Simulation summary

| crystal | symmetry | case | method | remark | result |
|---|---|---|---|---|---|
| Ni₂CoSe₄ | C2/m, no. 12 | (010)-oriented surface, 9.0 Å thick | DFT (PBEsol) | - | electronic density of states near the Fermi level (within about 0.2 eV) 0.610 states/eV per atom |
| tetragonal ReFeSr₂O₆ | - | (100)-oriented surface, 11.0 Å thick | BLYP | doubtful | electronic density of states near the Fermi level (within about 0.2 eV) 0.252 states/eV per atom; spin polarization ratio near the Fermi energy -94.18 %; highest spin moment of any atom 3.448 μ_B |
| UNCl | P4/nmm | (100) surface, 11.4 Å film | DFT (r2SCAN) | doubtful | electronic density of states near the Fermi level (within about 0.2 eV) 0.418 states/eV per atom; spin polarization ratio near the Fermi energy 100 % |
| Ru4Pt3 | I4/mmm | - | r2SCAN+D3(BJ)-ATM+SOC | - | electronic density of states near the Fermi level (within about 0.2 eV) 0.829 states/eV per atom |
| Au3Ag5 | I-4m2 | (100) surface, 4.1 Å film | hybrid DFT (HSE06) | - | electronic density of states near the Fermi level (within about 0.2 eV) 0.247 states/eV per atom |
| Ir₄Sc₂Mg₂B | I4/mmm, no. 139 | (101)-oriented surface, 18.7 Å thick | optB88-vdW | - | electronic density of states near the Fermi level (within about 0.2 eV) 0.246 states/eV per atom |
| La3NTeSe | P21/m | (010) surface, 4.2 Å film | r2SCAN+SOC | - | electronic density of states near the Fermi level (within about 0.2 eV) 0.799 states/eV per atom |
| TiSiGe | P2/c, no. 13 | (001)-oriented surface, 8.4 Å thick | DFT (LDA) | - | electronic density of states near the Fermi level (within about 0.2 eV) 0.713 states/eV per atom |
| TcAg₂I₆ | R-3, no. 148 | isolated sheet, 2 monolayers | rev-vdW-DF2 | doubtful: the average over energy may be far from the value at the Fermi level itself, and can even change the other way | electronic density of states near the Fermi level (within about 0.2 eV) 1.014 states/eV per atom |
| GaZn₃La₄ | R-3m, no. 166 | (11-20)-oriented surface, 5.2 Å thick | HISS | - | electronic density of states near the Fermi level (within about 0.2 eV) 1.045 states/eV per atom |
| GaCu₂Y₂ | C2/c, no. 15 | (010)-oriented surface, 10.8 Å thick | DFT (LDA) | - | electronic density of states near the Fermi level (within about 0.2 eV) 0.831 states/eV per atom |
| CuZrLa | Cmcm, no. 63 | (001)-oriented surface, 7.4 Å thick | hybrid DFT (HSE06) | - | electronic density of states near the Fermi level (within about 0.2 eV) 1.002 states/eV per atom |
| ZnLa₂Ca | P4mm, no. 99 | (110)-oriented surface, 12.9 Å thick | DFT (PBEsol) | - | electronic density of states near the Fermi level (within about 0.2 eV) 1.214 states/eV per atom |
| Ga₂PdPtCa | P4/nmm, no. 129 | (100)-oriented surface, 6.1 Å thick | DFT (PBEsol) | doubtful | electronic density of states near the Fermi level (within about 0.2 eV) 0.390 states/eV per atom |
| SnPd₂Ca | - | (100)-cut slab, film thickness ~8 Å, plane indexed on the ordered lattice, Ge replacing the outermost Sn atoms | hybrid DFT (HSE06) | - | electronic density of states near the Fermi level (within about 0.2 eV) 0.404 states/eV per atom |
| InTa₄Se₄S₄ | F-43m, no. 216 | (001)-oriented surface, 15.6 Å thick | r2SCAN+SOC | - | electronic density of states near the Fermi level (within about 0.2 eV) 0.377 states/eV per atom |
| CuAg₉ | P4/m, no. 83 | (101)-oriented surface, 10.1 Å thick | DFT (LDA) | - | electronic density of states near the Fermi level (within about 0.2 eV) 0.285 states/eV per atom |
| TaMo | P4/nmm | (100) surface, 4.8 Å film | DFT (PBEsol) | doubtful | electronic density of states near the Fermi level (within about 0.2 eV) 1.198 states/eV per atom |
| NiCuO₂ | - | (100)-cut slab, film thickness ~7 Å, plane indexed on the ordered lattice, Ag replacing the outermost Cu atoms | DFT (r2SCAN) | - | electronic density of states near the Fermi level (within about 0.2 eV) 0.459 states/eV per atom; spin polarization ratio near the Fermi energy -50.87 %; highest spin moment of any atom 1.002 μ_B |
| BaZn2AlGe | I4mm | (100) surface, 13.3 Å film | hybrid DFT (HSE06) | - | electronic density of states near the Fermi level (within about 0.2 eV) 0.315 states/eV per atom |
| CrNb₄N₅ | I4/m, no. 87 | (001)-oriented surface, 8.6 Å thick | DFT (r2SCAN) | - | electronic density of states near the Fermi level (within about 0.2 eV) 0.324 states/eV per atom; spin polarization ratio near the Fermi energy 3.91 %; highest spin moment of any atom 3.177 μ_B |
| BiSn₃Au₆ | Cmc2₁, no. 36 | (010)-oriented surface, 10.8 Å thick | DFT (LDA) | doubtful | electronic density of states near the Fermi level (within about 0.2 eV) 0.274 states/eV per atom |
| Au | Im-3m | - | LDA (VWN) | - | electronic density of states near the Fermi level (within about 0.2 eV) 0.287 states/eV per atom; Fermi velocity averaged over the Fermi surface 13.78 10⁵ m/s |
| Co₂Nb | P6₃/mmc, no. 194 | (10-10)-oriented surface, 4.1 Å thick | DFT (PBEsol) | - | electronic density of states near the Fermi level (within about 0.2 eV) 1.288 states/eV per atom; spin polarization ratio near the Fermi energy 2.95 %; highest spin moment of any atom 0.930 μ_B |